Calculated properties

[DD-r2SCAN] ferroelectric orthorhombic HfO2, yttrium dopant on a hafnium site, total magnetic moment 1 μB for q = 0 and 0 μB for q = -1 (remark: the same atoms are lower as another defect; the host itself traps this carrier about as well): transition level above valence band (0/-1) = 1.00 eV, transition level below conduction band (0/-1) = 5.88 eV
[CCSD(T)//PBE0-D3(BJ)] the gas-phase reaction PH2(vinyl) → PH + C2H4 (remark: not checked against measurements; the products need a change of spin): activation enthalpy at 298 K (one step) = 203.7 kJ/mol
[HSE06-D3//r2SCAN+rVV10] benzotriazole adsorbed on Si0.5Ge0.5(100)-(2×1), with one H on each dimer atom, non-dissociative adsorption, θ = 0.82 nm⁻² (remark: not checked against measurements; one random arrangement of the alloy): adsorption energy (negative if bound) = -0.54 eV
[r²SCAN] amorphous phase of In-Ga-Zn-O with 3:1:2 cation stoichiometry, O atom (bonded to 4 In; 3.99 Å from the defect) at an O vacancy (charge 0; the missing O was bonded to 2 In and 1 Ga; nearest metals In at 1.5 Å, In at 1.6 Å, Ga at 2.9 Å, Ga at 3.1 Å and In at 3.4 Å) (remark: not checked against measurements; a learned potential made the glass; it may ionize in a larger cell; includes a lasting rearrangement of the glass; with the core hole its sign may differ): initial-state O 1s binding-energy shift (relative to its element's mean in the defect-free film) = -0.03 eV, initial-state O 1s binding-energy shift (relative to the same atom without the defect) = -0.34 eV
[ωB97M-V//ωB97X-D3(BJ)] the gas-phase dissociative electron attachment e⁻ + HiPr-amd → (CH3)2CHNC(CH3)NH + iPr⁻, parent molecule: N,N'-diisopropylacetamidine (remark: not checked against measurements): thermochemical threshold energy at 0 K = 3.69 eV
[PBEsol + defect scattering theory] AlCu (space group C2/m, No. 12), nickel dopant on a copper site, Cu site, Wyckoff position 4i, nearest neighbor Al at 2.38 Å, β = 125° (remark: not checked against measurements): residual resistivity in the dilute limit (averaged over directions) = 0.838 μΩ cm per at.%
[B2GP-PLYP-D3(BJ)//ωB97X-D3(BJ)] gaseous CCl2Br, name: bromodichloromethyl radical (remark: not checked against measurements): vertical ionization energy = 8.32 eV, vertical electron affinity = 0.80 eV, adiabatic electron affinity = 2.05 eV, anion vertical detachment energy = 3.13 eV
[ωB97M-V//ωB97X-D3(BJ)] ion-pair production in the gas phase (e + CuI2 → CuI⁺ + I⁻ + e) (remark: not checked against measurements; the double hybrid and the other functionals disagree): thermochemical threshold energy at 0 K = 7.30 eV
[HSE06 on r2SCAN geometries] a-InZnO (In:Zn = 1:1), O atom (neighbours Zn at 1.93 Å (which has 4 O), Zn at 1.95 Å (4 O), Zn at 1.96 Å (3 O), In at 2.29 Å (6 O); 3.34 Å from the defect) at an O vacancy (charge +1; the missing O was bonded to 1 In and 2 Zn; nearest metals Zn at 1.7 Å, Zn at 1.9 Å, In at 2.4 Å, In at 3.4 Å and Zn at 3.6 Å) (remark: not checked against measurements; a learned potential made the glass; it may ionize in a larger cell; this form is never the stable one in HSE06): isotropic ¹⁷O hyperfine coupling = -36.3 MHz, principal ¹⁷O hyperfine value (smallest in size) = -26.9 MHz, principal ¹⁷O hyperfine value (middle in size) = -27.2 MHz, principal ¹⁷O hyperfine value (largest in size) = -54.7 MHz
[r2SCAN+rVV10] uncovered W(110) surface, reaction BH3 → BH2* + H* (dissociative adsorption), 1.13 nm² simulation cell (remark: this method missed its lab check on barriers): activation barrier (from the adsorbed state) = 0.33 eV, transition-state energy (relative to the separated reactants) = -3.11 eV, reverse barrier = 0.42 eV
[PW6B95-D3(BJ)//ωB97X-D3(BJ)] gas-phase protolytic ligand exchange between TiBr4 and CH3CH(CH3)OH forming Ti(CH3CH(CH3)O)Br3 and HBr (remark: the same calculation in ωB97M-V missed its lab check on activation energies): activation enthalpy at 298 K (from separated reactants, singlet path) = 13.3 kJ/mol
[r2SCAN+rVV10] amorphous Ta2O5 with 4.7 OH/nm², H2O adsorbed on a full inhibitor layer of (dimethylamino)trimethylsilane (bound by SiMe3(NMe2) + H* → SiC3H9* + C2H7N; 3.9 per nm²), 1.27 nm² periodic slab model (remark: one patch of a glass that a learned potential made; the slab has a lower form): shortest distance from the molecule's O to the surface's Ta = 2.26 Å, shortest distance from the molecule's H to the surface's O = 2.22 Å, net Bader charge of the adsorbed molecule = 0.04 e